Computed values

* monoclinic ScBaAsO5 in C2/c, monoclinic, neutral missing Sc atom (v_Sc), 32 atoms per supercell, pure elements as reference: r2SCAN+D3(BJ)-ATM formation energy 13.0 eV
* orthorhombic Ni3Pd4Co2Fe3 in Pmm2, orthorhombic, neutral missing Pd atom (v_Pd) (site 2 of 4), 48 atoms per supercell, pure elements as reference: N12 (remark: doubtful: it includes the strain energy of another functional's geometry) formation energy 2.3 eV
* Cd4Hg3Te7 in Imm2, neutral Cd interstitial, 28-atom cell, from the pure elements: HSE (remark: doubtful: it includes the strain energy of another functional's geometry) formation energy 1.2 eV
* tetragonal InCa4Sb in P4/mmm, tetragonal, neutral missing In atom (v_In), 24 atoms per supercell, pure elements as reference: r2SCAN+D4 (remark: doubtful: it includes the strain energy of another functional's geometry) formation energy 3.0 eV
* rhombohedral AlAu4Mg2Sr in R-3m, rhombohedral, neutral native Al interstitial (Al_i), 32 atoms per supercell, pure elements as reference: HSE (remark: doubtful: it includes the strain energy of another functional's geometry) formation energy 0.3 eV
* trigonal IrRbPoO6 in P312, trigonal, neutral native Po interstitial (Po_i), 27 atoms per supercell, pure elements as reference: HSE (remark: doubtful: it includes the strain energy of another functional's geometry) formation energy 1.6 eV
* trigonal Zr3HfS7Se in P3m1, trigonal, neutral missing S atom (v_S) (site 1 of 7), 36 atoms per supercell, pure elements as reference: r2SCAN+D3(BJ) formation energy 3.9 eV
* La3Ir3Ga2 in P21/m, neutral Ga-on-Ir antisite (8-fold site), 32-atom cell, from the pure elements: PET-OMat-S (machine-learned potential) formation energy 0.5 eV